Calculated properties

| Compound | System | Method | Remark | ⁶¹Ni anisotropic hyperfine interaction constant b (A∥ = a + 2b) [MHz] |
|---|---|---|---|---|
| rutile germanium(IV) oxide | Ni dopant on a Ge site (NiGe), charge -2, spin 1, about D2h symmetry, nucleus: Ni with 6 O at 1.99 to 2.01 Å, part of the defect and with the most spin | DD-PBE0 on HSE06 geometries | transition-metal guests' couplings missed their lab check; the orbital term is left out, and may be large | -3.17 |